Calculated properties

| Formula | System | Method | Remark | Result |
|---|---|---|---|---|
| gaseous ethylene glycol | O atom (bonded to H and C; O-C 1.42 Å), isolated molecule | PBEsol ΔSCF on r2SCAN+rVV10 geometries | - | core-level O 1s binding energy (from the vacuum level, calibrated to one measured line) 538.69 eV; core-level O 1s binding-energy shift (relative to O bonded to 2 H in gaseous H2O) -1.21 eV |
| bare Si(100), with buckled dimers (p(2×2)) | O atom (bonded to C; O-C 1.15 Å; one of 2 alike) of intact adsorbed Co(CO)3(NO), coverage 0.85 per nm² | r2SCAN ΔSCF on r2SCAN+rVV10 geometries | its lab check passed, but had no case like this; less sure, as electrons probably drifted into a level that the hole pulls down | core-level O 1s binding energy (from the vacuum level of the adsorbate-free surface, calibrated to one measured line) 537.87 eV |
| bare (010) surface of NiSi (space group Pnma, b < a and b < c) | O atom (in C5CrO5; bonded to C, and to Si of the surface) of reacted Cr(CO)6 (split into C5CrO5 (on Ni and Si) and CO (on Ni)), coverage 0.89 per nm² | RPBE ΔSCF on r2SCAN+rVV10 geometries | its lab check passed, but had no case like this; the thin slab distorts; the surface is metastable, as it has a lower form; other products may be lower | core-level O 1s binding energy (from the Fermi level, calibrated to one measured line) 533.15 eV |
| α-cristobalite SiO2(101) with 4.9 single silanols per nm² | O atom (in CHCl3MoO2; bonded to C and Mo; accepting an H bond from O; one of 2 alike) of the adsorbed product of the step O-MoCl4* + HCOOH → O-MoCl3(O2CH)* + HCl (earlier: MoCl5 binds at O-H and loses Cl as HCl), coverage 0.61 per nm² | PBEsol ΔSCF on r2SCAN+rVV10 geometries | its lab check passed, but had no case like this; the product may have lower forms | core-level O 1s binding energy (from the vacuum level of the adsorbate-free surface, calibrated to one measured line) 538.77 eV; core-level O 1s binding-energy shift (relative to the substrate's own line) 0.83 eV |
| (2×1)-reconstructed Si0.5Ge0.5(100) with each dimer atom capped by a single H | O atom (bonded to 2 Si of the surface) of adsorbed atomic O, coverage 0.82 per nm² | r2SCAN ΔSCF on r2SCAN+rVV10 geometries | one random arrangement of the alloy; a bond of the surface opens | core-level O 1s binding energy (from the vacuum level of the adsorbate-free surface, calibrated to one measured line) 535.86 eV |
| hydroxylated monoclinic ZrO2(-111), with 4.5 bridging OH per nm² | surface O atom (bonded to 4 Zr; 2.6 Å below the surface's top heavy atom; one of 6 alike) | r2SCAN ΔSCF on r2SCAN+rVV10 geometries | its lab check passed, but had no case like this | core-level O 1s binding energy (from the vacuum level, calibrated to one measured line) 534.58 eV; core-level O 1s binding-energy shift (relative to the substrate's own line) -0.08 eV; initial-state part of the O 1s shift (relative to the substrate's own line) -0.10 eV; final-state (screening) part of the O 1s shift (relative to the substrate's own line) 0.02 eV |
| GeO2 on Ge(111) | mean line of the regular O atoms inside the amorphous GeO2 in a stack | r2SCAN ΔSCF on HSE06 geometries | one small model of the interface | core-level O 1s binding energy (from the valence band maximum of Ge, calibrated to one measured line) 531.59 eV |
| clean NiAl(110) | O atom (bonded to C, and to Al of the surface; one of 2 alike) of intact adsorbed Mo(CO)6, coverage 1.08 per nm² | PBEsol ΔSCF on r2SCAN+rVV10 geometries | its lab check passed, but had no case like this; at best metastable, as a reacted form is lower | core-level O 1s binding energy (from the Fermi level, calibrated to one measured line) 531.77 eV |
| hydroxylated (001) face of anatase-phase TiO2 bearing 4.7 terminal OH groups per square nanometer | O atom (in C4H13N2OTi; bonded to H and Ti; accepting an H bond from O) of the adsorbed product of the step O-Ti(NMe2)3* + H2O → O-Ti(NMe2)2(OH)* + HNMe2 (earlier: Ti(NMe2)4 binds at O-H and loses NMe2 as HNMe2), coverage 0.78 per nm² | r2SCAN ΔSCF on r2SCAN+rVV10 geometries | its lab check passed, but had no case like this; the real surface's full reconstruction is left out; the product may have lower forms | core-level O 1s binding energy (from the vacuum level of the adsorbate-free surface, calibrated to one measured line) 536.91 eV; core-level O 1s binding-energy shift (relative to the substrate's own line) 1.26 eV; initial-state part of the O 1s shift (relative to the substrate's own line) -0.34 eV; final-state (screening) part of the O 1s shift (relative to the substrate's own line) 1.60 eV |
| Mo(110)-(2×1)-O (θ = 1/2, 3-fold hollow sites) | O atom (in C5O5W; bonded to C, and to Mo of the surface) of reacted W(CO)6 (split into C5O5W (on Mo and O) and CO (on Mo)), coverage 0.89 per nm² | RPBE ΔSCF on r2SCAN+rVV10 geometries | its lab check passed, but had no case like this; other products may be lower | core-level O 1s binding energy (from the Fermi level, calibrated to one measured line) 532.24 eV |
| bare (110)-oriented surface of rutile-structured SnO2 | surface O atom (bonded to 3 Sn, and to Mo of the adsorbate; 1.5 Å below the adsorbate-free surface's top heavy atom) beside the adsorbed product of the step MoO2Cl2 → MoO2Cl* + Cl*, coverage 0.78 per nm² | r2SCAN ΔSCF on r2SCAN+rVV10 geometries | its lab check passed, but had no case like this; the product may have lower forms | core-level O 1s binding energy (from the vacuum level of the adsorbate-free surface, calibrated to one measured line) 537.18 eV; core-level O 1s binding-energy shift (relative to the substrate's own line) 0.24 eV; initial-state part of the O 1s shift (relative to the substrate's own line) 0.23 eV; final-state (screening) part of the O 1s shift (relative to the substrate's own line) 0.01 eV |
| hydroxylated monoclinic HfO2(-111), with 2.3 terminal OH and 2.3 bridging OH per nm² | surface O atom (bonded to Hf, and to Hf of the adsorbate; 0.3 Å above the adsorbate-free surface's top heavy atom) beside the adsorbed product of the step O-H* + O-Hf(NMe2)3* → (O)2Hf(NMe2)2* + HNMe2 (earlier: Hf(NMe2)4 binds at O-H and loses NMe2 as HNMe2), coverage 0.76 per nm² | HSE06 ΔSCF on r2SCAN+rVV10 geometries | its lab check passed, but had no case like this; the product may have lower forms | core-level O 1s binding energy (from the vacuum level of the adsorbate-free surface, calibrated to one measured line) 533.93 eV; core-level O 1s binding-energy shift (relative to the substrate's own line) -1.26 eV |
| amorphous Al2O3 surface at a coverage of 7.2 F atoms per nm² | surface O atom (bonded to 3 Al; 3.7 Å below the adsorbate-free surface's top heavy atom) beside intact adsorbed AlEt3, coverage 0.90 per nm² | r2SCAN ΔSCF on r2SCAN+rVV10 geometries | its lab check passed, but had no case like this; one small patch, and a learned potential made the glass; the surface is metastable, as it has a lower form; partly dissociated, with a bond stretched by over 18%; a bond of the surface opens | core-level O 1s binding energy (from the vacuum level of the adsorbate-free surface, calibrated to one measured line) 537.45 eV; core-level O 1s binding-energy shift (relative to the substrate's own line) -0.27 eV; initial-state part of the O 1s shift (relative to the substrate's own line) -0.37 eV; final-state (screening) part of the O 1s shift (relative to the substrate's own line) 0.10 eV |
| amorphous InGaZnO4 with 6.9 OH groups/nm² | surface O atom (bonded to H and Ga, and to Ga of the adsorbate; donating an H bond to O; 0.2 Å below the adsorbate-free surface's top heavy atom) beside intact adsorbed GaEt3, coverage 0.86 per nm² | r2SCAN ΔSCF on r2SCAN+rVV10 geometries | its lab check passed, but had no case like this; one small patch, and a learned potential made the glass; the surface is metastable, as it has a lower form | core-level O 1s binding energy (from the vacuum level of the adsorbate-free surface, calibrated to one measured line) 536.68 eV; core-level O 1s binding-energy shift (relative to the substrate's own line) 2.13 eV; initial-state part of the O 1s shift (relative to the substrate's own line) 0.93 eV; final-state (screening) part of the O 1s shift (relative to the substrate's own line) 1.20 eV |
| TiN(111)/o-Hf0.5Zr0.5O2/TiN(111) capacitor with 5.6 excess O atoms/nm² | O atom (bonded to 3 Ti at 2.09 to 2.40 Å and 2 Zr at 2.21 to 2.28 Å; 1.4 Å outside the electrode's outer plane that the polarization points away from) in a stack | LAK ΔSCF on r2SCAN geometries | atoms' shifts narrowly missed their lab check; one small model of the interface; the oxide has a head-to-head domain wall; the oxide's binding energies are probably too high | core-level O 1s binding energy (from the Fermi level, calibrated to one measured line) 531.30 eV |
| amorphous SiO2 between W(110) electrodes with 1.8 more O per nm² | O atom (bonded to 2 Si at 1.60 to 1.61 Å with an angle of 146°; 5.0 Å into the amorphous SiO2 from the electrode's outer plane) in a stack | PBEsol ΔSCF on r2SCAN geometries | atoms' shifts narrowly missed their lab check; one small model of the interface; the stack has a lower, rebuilt form; the oxide's binding energies are probably too high | core-level O 1s binding energy (from the Fermi level, calibrated to one measured line) 532.92 eV |
| clean (111) surface of iridium | O atom (bonded to 3 Ir of the surface) of reacted O3 (split into O2 (on Ir) and O (on Ir)), coverage 0.98 per nm² | r2SCAN ΔSCF on r2SCAN+rVV10 geometries | other products may be lower | core-level O 1s binding energy (from the Fermi level, calibrated to one measured line) 530.13 eV |
| fluorinated wurtzite ZnO(0001), with 5.6 bridging F per nm² | - | PBEsol ΔSCF on r2SCAN+rVV10 geometries | its lab check passed, but had no case like this; the slab has an unscreened polarization field | core-level O 1s binding energy (interior line, about 5 Å deep, from the vacuum level, calibrated to one measured line) 536.15 eV |
| gaseous carbon dioxide (CO2) | O atom (bonded to C; one of 2 alike), isolated molecule | PBEsol ΔSCF on r2SCAN+rVV10 geometries | - | core-level O 1s binding energy (from the vacuum level, calibrated to one measured line) 541.42 eV; core-level O 1s binding-energy shift (relative to O bonded to 2 H in gaseous H2O) 1.52 eV |
| amorphous Si2N2O with 1.7 NH2, 3.4 OH and 3.4 NH per nm² | O atom (in C5HF6O2, which has no bond to the surface; bonded to C; accepting an H bond from O; one of 2 alike) of reacted hexafluoroacetylacetone (enol) (split into C5HF6O2 (with no bond to the surface) and H (on N)), coverage 0.85 per nm² | r2SCAN ΔSCF on r2SCAN+rVV10 geometries | its lab check passed, but had no case like this; one small patch, and a learned potential made the glass; the surface is metastable, as it has a lower form; other products may be lower | core-level O 1s binding energy (from the vacuum level of the adsorbate-free surface, calibrated to one measured line) 535.96 eV; core-level O 1s binding-energy shift (relative to the substrate's own line) -0.39 eV; initial-state part of the O 1s shift (relative to the substrate's own line) -0.31 eV; final-state (screening) part of the O 1s shift (relative to the substrate's own line) -0.08 eV |
| OH/H-terminated GaAs(110) (one OH on each top-layer Ga, one H on each top-layer As) | surface O atom (bonded to H and Ga; level with the surface's top heavy atom; one of 6 alike) | r2SCAN ΔSCF on r2SCAN+rVV10 geometries | its lab check passed, but had no case like this; the surface is metastable, as it has a lower form | core-level O 1s binding energy (from the vacuum level, calibrated to one measured line) 535.69 eV |
| (111) surface of TiN with a full oxygen overlayer where the next nitrogen layer would lie and hydrogen on every third oxygen atom | surface O atom (bonded to 3 Ti, and to Hf of the adsorbate; level with the adsorbate-free surface's top heavy atom) beside the adsorbed product of the step O-H* + Hf(NMe2)4 → O-Hf(NMe2)3* + HNMe2, coverage 1.08 per nm² | PBEsol ΔSCF on r2SCAN+rVV10 geometries | its lab check passed, but had no case like this; an idealized termination; the product may have lower forms | core-level O 1s binding energy (from the Fermi level, calibrated to one measured line) 531.07 eV |
| O-precovered Ru(0001) (0.25 ML, hcp sites, 2×2) | O atom (bonded to C, and to Ru of the surface) of intact adsorbed MeCHO, coverage 0.99 per nm² | PBEsol ΔSCF on r2SCAN+rVV10 geometries | - | core-level O 1s binding energy (from the Fermi level, calibrated to one measured line) 532.11 eV |
| Si(111)–SiO2 interface | mean line of the regular O atoms inside the amorphous SiO2 in a stack | r2SCAN ΔSCF on HSE06 geometries | one small model of the interface | core-level O 1s binding energy (from the valence band maximum of Si, calibrated to one measured line) 532.48 eV |